Calculated properties

crystal & case & theory & remark & result \\
\hline
amorphous Ga-Zn oxide (Ga:Zn = 1:1) & Zn atom (bonded to 4 O; to 5 O without the defect; 2.48 Å from the defect) at interstitial H (charge +1; as a hydroxyl; nearest metals Zn at 2.5 Å, Ga at 2.5 Å, Zn at 2.5 Å, Zn at 2.6 Å and Ga at 2.8 Å) & LAK on r²SCAN geometries & such values missed their lab check; a learned potential made the glass; includes a lasting rearrangement of the glass & electric quadrupole interaction constant C_Q(⁶⁷Zn) -18.4 MHz \\
a-In-Zn-O (cation ratio In:Zn = 1:5) & Zn atom (with a share of the trapped electrons; neighbours O at 1.85 and 2.10 Å; nearest metal Zn at 2.42 Å; 3.02 Å from the defect) at interstitial H (charge -1; as a hydroxyl; nearest metals Zn at 2.4 Å, Zn at 2.4 Å, In at 2.6 Å, Zn at 2.7 Å and In at 2.9 Å) & LAK on r²SCAN geometries & such values missed their lab check; a learned potential made the glass; it may ionize in a larger cell; metals trap two of the electrons, and in HSE06 such forms are almost never as stable as charge +1; the sign means little, as η is near 1 & electric quadrupole interaction constant C_Q(⁶⁷Zn) 42.5 MHz; quadrupole asymmetry parameter η 0.99 \\